First-principles data

When atomic Cl on the Si-terminated hexagonal MoSi2(10-11) surface (1.4 Cl atoms/nm², most stable site) is calculated with BEEF-vdW on rescaled rev-vdW-DF2 geometries (remark: the same calculation in rev-vdW-DF2 missed its lab check on pure metals), the Cl adsorption energy, reference gaseous HCl minus one-half H2, negative = exothermic is -1.14 eV.